crystal	symmetry	case	functional	remark	γ_surf [J m-2]
(001)-oriented NaReF₆ surface	Fm-3m	thickness t = 4.2 Å	DFT (PBEsol)	-	0.09
(100)-oriented Zr₅Ru surface	C2/m	thickness t = 15.4 Å	hybrid DFT (HSE06)	doubtful: it includes the strain energy of another functional's geometry	1.61
(100)-oriented EuNiGe₃ surface	I4mm	thickness t = 6.4 Å	SevenNet-l3i5 (machine-learned potential)	-	0.65
(100)-oriented Ca₂BeN₂ surface	I4/mmm	thickness t = 7.0 Å	PET-MAD-S 1.6 (machine-learned potential)	-	1.46
(001)-oriented BaY₃Ru surface	Pmma	thickness t = 13.3 Å	HISS	doubtful: it includes the strain energy of another functional's geometry	0.56
(11-20)-oriented CrTiHfN₃ surface	P3m1	thickness t = 7.7 Å	DFT (PBEsol)	not the ground state	2.72
(110)-oriented Hf₄CuZn₃ surface	P4/mmm	thickness t = 6.8 Å	DFT (r2SCAN)	-	1.89
CoPt2Cu2	R3m	(11-20) surface, 5.3 Å film	DFT (r2SCAN)	-	1.95
(001)-oriented rutile vanadium dioxide surface	-	thickness t = 4.2 Å	DFT (PBEsol)	-	1.65
(110)-oriented Y₄HfRh₅ surface	P4/mmm	thickness t = 9.4 Å	hybrid DFT (HSE06)	doubtful: it includes the strain energy of another functional's geometry	1.38
(10-10)-oriented Cd₂HgO₃ surface	R-3m	thickness t = 3.9 Å	DFT (r2SCAN)	-	1.12
In2Al2AsSb3	P1	(010) surface, 6.6 Å film	hybrid DFT (HSE06)	-	0.54
VCo2Si3	R3m	(11-20) surface, 5.6 Å film	PET-OMat-S (machine-learned potential)	-	2.04
silver ferrite (AgFeO₂)	C2/c	(001) surface plane, thickness t = 7.4 Å	CHGNet 0.3.0 (machine-learned potential)	-	0.38
(110)-oriented MgYNiCu surface	F-43m	thickness t = 4.6 Å	r2SCAN+rVV10	-	1.18
Zn2ZrGe2	Cmcm	(001) surface, 9.5 Å film	DFT (PBEsol)	-	1.39
Zr5Cu2Al	I4/mmm	(100) surface, 4.3 Å film	HSEsol	doubtful: it includes the strain energy of another functional's geometry	1.66
NbRh	P4/mmm	(101) surface, 4.6 Å film	WC	doubtful: it includes the strain energy of another functional's geometry	2.30
(11-20)-oriented BaCaNi₄Ge₂ surface	P-6m2	thickness t = 4.1 Å	HSE12s	doubtful: it includes the strain energy of another functional's geometry	1.08
(001)-oriented Hf₃CoGe₂ surface	Pnma	thickness t = 15.4 Å	r2SCAN+rVV10	doubtful: it includes the strain energy of another functional's geometry	2.16
(101)-oriented Ti₅AlPb₂ surface	I4/mcm	thickness t = 9.3 Å	hybrid DFT (HSE06)	doubtful: it includes the strain energy of another functional's geometry	1.62
Pt3In	P63/mmc	(0001) surface, 9.2 Å film	OFR2	doubtful: it includes the strain energy of another functional's geometry	1.50
BaTlSb	P63mc	(10-10) surface, 8.4 Å film	DFT (PBEsol)	-	0.68
(100)-oriented ZrRuPdGa surface	I-4m2	thickness t = 8.4 Å	DFT (r2SCAN)	-	1.93